Simulation summary

(001) K2NiF4-type Ca2SiO4 surface, 17.4 Å film
functional: DFT-HSE06
mean NN distance: 1.952 Å
vertical distance between the film's topmost and bottommost nuclei: 15.22 Å
min. internuclear distance: 1.783 Å

ZrPd2Si2 (I4/mmm, No. 139), neutral vacant Zr site (VZr), 25-atom cell, from the pure elements
functional: MS-PBEl
remark: doubtful: it includes the strain energy of another functional's geometry
formation energy E_f: 3.68 eV

Pd4Au4Ag, (100) film, about 8 Å thick (on the ordered crystal's own axes), with Cu for the outermost Au
functional: DFT-HSE06
work function Φ: 4.76 eV

(101) CsSrBi surface (P4/nmm, No. 129), 9.6 Å film
functional: DFT (LDA)
conduction band minimum below the vacuum level: 2.22 eV

Ca6GaAu7 (P1, No. 1), middle pair
functional: DFT-PBEsol
DOS within ~0.4 eV of EF: 0.479 states/eV per atom

Ba2WO5 (Pnma, No. 62), Sb replacing W (SbW), 1 in 4
functional: vdW-DF2
total spin moment ms of the cell: 1.008 μ_B
maximum site-projected spin moment: 0.145 μ_B

YPdGa2 (Cmcm), (010) surface, 15.0 Å film
functional: DFT-r2SCAN
E_surf: 1.22 J/m2

IrCoNi2Al4 (R-3m), neutral Ir vacancy, 32-atom cell, from the pure elements
functional: MACE-MPA-0 (machine-learned potential)
formation energy E_f: 1.72 eV

(001) CoPSe surface (Pbca, No. 61), 11.1 Å film
functional: HLE16
conduction band minimum below the vacuum level: 5.82 eV

Y4BiTe3 (I4/mmm, No. 139)
functional: DFT-PBEsol
DOS within ~0.4 eV of EF: 0.510 states/eV per atom

CaPd4Ga6 (P-6m2, No. 187), Al replacing Ga (AlGa) (11-fold site), 5.56% Al
functional: DFT-PBEsol
DOS within ~0.4 eV of EF: 0.355 states/eV per atom

LiH3O2 (C2/m, No. 12), neutral vacant H site (VH) (site 2 of 2), 48-atom cell
functional: rVV10
total spin moment ms of the cell: 1 μ_B